DFT results

At the harmonic free energies on r²SCAN+rVV10//rev-vdW-DF2 level, an adlayer of H atoms on Mo/Si-terminated t-MoSi2(110) (1.25 nm² cell) (remark: not checked against measurements; rough, and ignores reactions) shows an equilibrium coverage (200 °C, under 10 Pa of H2) of 0.0 per nm², an equilibrium coverage (300 °C, under 10 Pa of H2) of 0.0 per nm² and an equilibrium coverage (400 °C, under 10 Pa of H2) of 0.0 per nm².
At the HSE06 ΔSCF on r²SCAN+rVV10 geometries level, a Br atom (in Br3Hf; bonded to Hf; accepting an H bond from O; Br-Hf 2.61 Å) of the adsorbed product of the step O-H* + HfBr4 → O-HfBr3* + HBr on hydroxylated α-Al2O3(0001), with 15.3 bridging OH per nm² (coverage 0.73 per nm²) (remark: not checked against measurements; the product may have lower forms) shows a core-level Br 3d5/2 binding-energy shift (relative to Br bonded to Hf in gaseous HfBr4) of -3.51 eV.
According to r2SCAN meta-GGA, a Zn atom (bonded to 3 O and 1 H; to 4 O without the defect; 1.78 Å from the defect) at an O vacancy holding two H (charge +2; as one H on metal and a hydroxyl; the missing O was bonded to 1 Ga and 3 Zn; nearest metals Ga at 1.7 Å, Zn at 2.0 Å, Zn at 2.1 Å, Zn at 2.4 Å and Ga at 3.3 Å) in a-InGaZnO (In:Ga:Zn = 1:3:6) (remark: not checked against measurements; a learned potential made the glass; includes a lasting rearrangement of the glass; without the cell's charged background, about 0.2 eV higher per unit of positive charge; with the core hole its sign may differ) has an initial-state Zn 1s binding-energy shift (relative to its element's mean in the defect-free film) of 0.84 eV and an initial-state Zn 1s binding-energy shift (relative to the same atom without the defect) of 0.83 eV.
According to r²SCAN+rVV10, the reaction O(surface) + Cl2(g) → 2 Cl(surface) + 1/2 O2(g) on previously adsorbate-free (110) face of rutile-structure TiO2 in which 2 chlorine atoms take the place of each of 3.5 oxygen atoms per nm² (1.15 nm² cell) (remark: not checked against measurements; sensitive to the slab's thickness) has a mean reaction energy (from zero up to this coverage) of -0.41 eV.
According to binary-encounter-Bethe (BEB) theory on Hartree-Fock orbitals with an ωB97M-V threshold, gaseous MgEtCl (name: chloro(ethyl)magnesium) (remark: not checked against measurements) has a total electron-impact ionization cross section at 10 eV of 0.131 Å², a total electron-impact ionization cross section at 12 eV of 0.547 Å², a total electron-impact ionization cross section at 15 eV of 2.10 Å², a total electron-impact ionization cross section at 20 eV of 5.04 Å², a total electron-impact ionization cross section at 30 eV of 8.73 Å² and a total electron-impact ionization cross section at 50 eV of 11.4 Å².
At the scalar-relativistic ωB97M-V level, the isolated neutral Ca–Cu diatomic system (lowest electronic state found, classical scattering by the repulsive part of the potential, by centre-of-mass energy) (remark: not checked against measurements) shows a momentum-transfer cross section (at 100 eV) of 3.21 Å², a momentum-transfer cross section (at 300 eV) of 1.90 Å², a momentum-transfer cross section (at 1000 eV) of 1.01 Å² and a momentum-transfer cross section (at 3000 eV) of 0.506 Å².
According to rev-vdW-DF2, CO adsorbate on the silicon-terminated (112) face of tetragonal-phase WSi2 (remark: this method missed its lab check on binding energies) has a harmonic free energy of adsorption at 10 Pa (200 °C) of 0.32 eV, a harmonic free energy of adsorption at 10 Pa (300 °C) of 0.56 eV and a harmonic free energy of adsorption at 10 Pa (400 °C) of 0.79 eV.
At the r²SCAN+rVV10 level, ruthenium cluster containing 5 atoms, supported on cobalt(0001) (lowest form found, unreacted with the surface) (remark: this method missed its lab check) shows a binding energy per atom against isolated adatoms (positive if bound) of 0.42 eV, an energy to detach one atom as an isolated adatom of 0.57 eV, an energy per atom relative to the bulk metal of 1.32 eV, a binding energy per atom against free atoms (positive if bound) of 5.35 eV and an energy to split into adsorbed clusters of 3 and 2 atoms of 1.03 eV.
At the PBE0-D3(BJ)//ωB97X-D3(BJ) level, the gas-phase ion-pair formation e⁻ + Co(O)H → CoH⁺ + O⁻ + e⁻ (remark: not checked against measurements) shows a thermochemical threshold energy at 0 K of 10.46 eV.
According to HSE06 on r²SCAN+rVV10 geometries, P42/nmc tetragonal HfO2, Sr on 9.38% of cation sites, compensating O vacancies on 4.69% of O sites (stress-free, one quasi-random Hf29Sr3O61 cell) (remark: not checked against measurements; the polar phase is strongly distorted; the tetragonal cell is distorted, and is tetragonal only on average) has a highest filled level relative to the polar Pca21 phase's (aligned at the anions) of -0.21 eV and a lowest empty level relative to the polar Pca21 phase's (aligned at the anions) of 0.21 eV.
At the LAK on r²SCAN geometries level, a Ga atom (bonded to 4 O; 3.84 Å from the defect) at an O vacancy holding one H (charge -1; as H on metal; the missing O was bonded to 3 Ga; nearest metals Ga at 1.1 Å, Ga at 1.6 Å, Ga at 2.5 Å, Ga at 3.1 Å and Ga at 3.4 Å) in a-Ga2O3 (remark: such values missed their lab check; a learned potential made the glass; metals trap two of the electrons, and in HSE06 such forms are almost never as stable as charge +1) shows a quadrupole coupling C_Q of ⁷¹Ga of -11.8 MHz.
According to HSE06 on r²SCAN geometries (VASP), Sc solute atom at an Si lattice site, coherent TB on (111), in cubic Si in Fd-3m, cubic (charge -1, relative to its site in the bulk) (remark: not checked against measurements; a lower structure may be missing) has a site energy (1.2 Å from the fault's middle, in hexagonal stacking) of -0.043 eV and a site energy (2.0 Å from the fault's middle, in cubic stacking) of -0.041 eV.
According to LAK on r²SCAN geometries, an In atom (bonded to 6 O at 2.06 to 2.61 Å) in a-InGaZnO (In:Ga:Zn = 2:2:1) (defect-free, quenched sample 6) (remark: such values missed their lab check, which had only other elements; a learned potential made the glass) has a quadrupole coupling C_Q of ¹¹⁵In of 296 MHz.
According to r²SCAN-D4/SMD//B3LYP-D4 with no outer waters, the aqueous equilibrium [SiO(OH)3]⁻ + C2H4O3 ⇌ [Si(C2H2O3)(OH)3]⁻ + H2O (ligand, in any protonation state: glycolate) (remark: not checked against measurements, and ωB97M-V/SMD's mean absolute error on binding constants is 8.1 log units) has a log10 of the equilibrium constant at 25 °C of 9.7.
At the PBEsol + Boltzmann transport with a constant mean free path level, orthorhombic Pd5Al3 in Pbam, orthorhombic (r2SCAN structure, axes c < a < b) (remark: not checked against measurements) shows a transverse orbital magnetoresistance Δρ/ρ (averaged over three axes, with field times mean free path at 100 T nm) of 2.5 %, a transverse orbital magnetoresistance Δρ/ρ (averaged over three axes, with field times mean free path at 1000 T nm) of 54 %, a longitudinal orbital magnetoresistance Δρ/ρ (averaged over three axes, with field times mean free path at 100 T nm) of 1.7 % and a longitudinal orbital magnetoresistance Δρ/ρ (averaged over three axes, with field times mean free path at 1000 T nm) of 25 %.
At the optB88-vdW//rev-vdW-DF2 level, the reaction Al(N(CH3)2)(EtCp)* → Al(N(CH3)2)* + (EtCp)* on Al/Ni-terminated NiAl(110) (remark: the same calculation in rev-vdW-DF2 missed its lab check; no saddle, as the path falls straight to the products) shows an energy of the proposed path's top above the adsorbed reactant of 1.27 eV.
At the r²SCAN + T-matrix and Boltzmann transport level, platinum substituting for silicon (Pt(Si)) in beta-Si3N4 (charge -4, Pt relaxed off the site, no free-carrier scattering, 1e20 defects/cm³, averaged over directions) (remark: this method missed its lab check on dopants that give free carriers; the defect's scattering is probably a little low; this method makes the pure crystal's conductivity far too high) shows a lattice thermal conductivity at 300 K (with only the defect's force-constant change) of 81.4 W/(m K).
According to LAK on r²SCAN geometries, Ga-doped In2O3 (Ia-3, 4.8×10²⁰ cm⁻³, 1.56% of In sites substituted) (periodic array of neutral dopants, site beside 6 O, at the undoped r2SCAN lattice, site symmetry -3, no spin-orbit coupling) (remark: not checked against measurements; another form is close in energy, and other methods may prefer it) has a number of free carriers per dopant in the host's bands of 0.00.
At the HSE06 on r²SCAN geometries level, an O atom (bonded to 2 In and 1 Zn; 2.77 Å from the defect) at interstitial H (charge -1; as H on metal; nearest metals In at 1.7 Å, In at 2.0 Å, Ga at 2.6 Å, Ga at 2.7 Å and Ga at 3.5 Å) in a-InGaZnO (In:Ga:Zn = 3:2:1) (remark: such values missed their lab check; a learned potential made the glass; usually not the lowest form at this charge) shows a quadrupole coupling C_Q of ¹⁷O of 5.20 MHz.
According to a mean-field microkinetic model on optB88-vdW//rev-vdW-DF2 (worse than guessing on published processes), thermal ALD of Mo on Mo(110) from MoH2(EtCp)2, then O2, then H2 (doses: 10 Pa for 2 s then 100 Pa for 10 s then 100 Pa for 10 s, with 5 s purges) (remark: this model missed its lab check; the precursor already loosens a ligand as it lands; the model has no sink for the precursor's carbon, so any that stays limits growth; saturation is unsure, as dense layers rebuild the surface; no growth of Mo, with solid MoO2 favoured; that may be false, as this functional puts deposition too far uphill) has a net Mo growth per cycle (100 °C) of 0.00 atoms/nm², a net Mo growth per cycle (200 °C) of 0.00 atoms/nm² and a net Mo growth per cycle (300 °C) of 0.00 atoms/nm².
At the ωB97M-V//ωB97X-D3(BJ) level, the gas-phase protolysis MoO2Br2 + HN(CH3)2 → MoO2(N(CH3)2)Br + HBr (remark: this method missed its lab check on transition metals' reaction enthalpies) shows a reaction enthalpy at 298 K of 10.9 kJ/mol, a Gibbs energy of reaction at 100 °C and 1 bar of 17.8 kJ/mol, a Gibbs energy of reaction at 200 °C and 1 bar of 19.8 kJ/mol, a Gibbs energy of reaction at 300 °C and 1 bar of 21.6 kJ/mol and a Gibbs energy of reaction at 400 °C and 1 bar of 23.4 kJ/mol.
According to r²SCAN+rVV10, bis(N,N'-diisopropylacetamidinato)iron adsorbed on α-cristobalite SiO2(101) with 4.9 single silanols per nm² (coverage 0.61 per nm², intact) has a deformation energy of the surface of 0.33 eV, a deformation energy of the adsorbate of 0.36 eV, an interaction energy of the deformed adsorbate and surface of -1.92 eV and a nonlocal dispersion term of the adsorption energy of -0.77 eV.
According to transition-state theory on PBE0-D3(BJ) with Lindemann falloff, the gas-phase reaction Pt(CH2CHCH2)2 → Pt + CH2CHCH2CH2CHCH2 (remark: the same calculation in ωB97M-V missed its lab check on main-group rates; the saddle lies below the separated products; spin-orbit coupling is treated only roughly; a ground state's spin is unsure; the products need a change of spin) has a log10 of an upper bound on the rate constant in s⁻¹ (300 °C, in 100 Pa of N2) of -14.9.
According to rev-vdW-DF2, the reaction Al(CH3)2F* → Al(CH3)2* + F* on Rh(111) has a Al-F distance in the transition state (breaking bond) of 2.81 Å, a magnitude of the transition state's imaginary frequency (rigid slab) of 88 cm-1, a net Bader charge on the adsorbate in the transition state of 0.45 e and a zero-point correction to the forward barrier of -0.03 eV.